Simulation summary

We ran B2GP-PLYP-D3(BJ)//ωB97X-D3(BJ) on the gas-phase dissociation HfF4(NCMe) → HfF3(NCMe) + F (NCMe: acetonitrile) (remark: not checked against measurements) and found that its bond dissociation energy at 0 K is 6.60 eV.
We ran PBE0-D3(BJ)//ωB97X-D3(BJ) on CH2Cl–CH2Cl bond cleavage in gas-phase CH2ClCH2Cl (parent molecule: 1,2-dichloroethane) (remark: not checked against measurements) and found that its bond dissociation energy at 0 K is 3.53 eV.
When the gas-phase dissociation InMe(NiPr2) → InMe + NiPr2 is calculated with PBE0-D3(BJ)//ωB97X-D3(BJ) (remark: not checked against measurements), the bond dissociation energy at 0 K is 1.00 eV.
We ran ωB97M-V//ωB97X-D3(BJ) on the gas-phase dissociation GeMe2I → GeMe2 + I (remark: not checked against measurements; a structure keeps a stray imaginary mode) and found that its bond dissociation energy at 0 K is 1.78 eV.